1. Hf4ZrTi2IrSi8 (Pm): AM05 N(E) within ~0.4 eV of E_F 0.441 states/eV per atom
2. rhombohedral TiAl₃O₆ (R3, #146): PBEsol N(E) within ~0.4 eV of E_F 0.340 states/eV per atom, spin polarization ratio near the Fermi energy 97.63 %, largest on-site spin moment 0.664 μ_B
3. orthorhombic Mo₃VS₂Te₆ (Pmm2, #25): r²SCAN+rVV10 (remark: doubtful: the average over energy may be far from the value at the Fermi level itself, and can even change the other way) N(E) within ~0.4 eV of E_F 0.290 states/eV per atom
4. orthorhombic HfNbGa₄ (Pmmm, #47): PBE N(E) within ~0.4 eV of E_F 0.466 states/eV per atom
5. monoclinic NbMoS₄ (Cm, #8): r²SCAN+D3(BJ) N(E) within ~0.4 eV of E_F 0.477 states/eV per atom
6. rock-salt hafnium nitride (Fm3̄m, #225): rev-vdW-DF2 N(E) within ~0.4 eV of E_F 0.295 states/eV per atom
7. alpha-molybdenum digermanide: PBEsol N(E) within ~0.4 eV of E_F 0.144 states/eV per atom
8. trigonal Mo₃CrN₄ (P3̄m1, #164): r²SCAN+rVV10 N(E) within ~0.4 eV of E_F 0.463 states/eV per atom
9. rhombohedral TiTaCN (R3m, #160), P replacing C (P_{C}), 1-in-7 replacement: r2SCAN N(E) within ~0.4 eV of E_F 0.349 states/eV per atom
10. tetragonal HfTaNbC₃ (I4mm, #107), neutral C vacancy (V_{C}) (next to 1 Hf, 1 Nb and 4 Ta), 30-atom supercell: PBE N(E) within ~0.4 eV of E_F 0.312 states/eV per atom
11. PtSSe (P21/m): r²SCAN+rVV10 N(E) within ~0.4 eV of E_F 0.155 states/eV per atom
12. trigonal GaAlNAs (P3m1, #156), neutral Ga vacancy (V_{Ga}), 36-atom supercell: LDA N(E) within ~0.4 eV of E_F 0.120 states/eV per atom
13. rhombohedral Si₂CGe (R3m, #160), neutral Si on the C site (Si_{C}), 28-atom supercell: PBE N(E) within ~0.4 eV of E_F 0.256 states/eV per atom
14. hexagonal MoNbSe₄ (P6̄m2, #187): rev-vdW-DF2 N(E) within ~0.4 eV of E_F 0.402 states/eV per atom
15. Sr2TiNbO6 (P4/mmm), Hf substituting for Ti, 1 in 4: r2SCAN N(E) within ~0.4 eV of E_F 0.224 states/eV per atom
16. Zr4CN3 (Pm-3m): PBEsol N(E) within ~0.4 eV of E_F 0.307 states/eV per atom